Simulation summary

According to LDA on r²SCAN+rVV10 geometries, an unsupported ultrathin film of rutile-phase TiO2 (P42/mnm) consisting of 6 cation planes parallel to (110) (2×1 cell, bare, 2 Al_Ti + 1 V_O per 38 Å² cell, dopants in the second cation layer) (remark: the same calculation in r2SCAN+rVV10 missed its lab check) has an energy change on moving Al from the slab center to the given site (negative if downhill) of 0.028 eV per Al.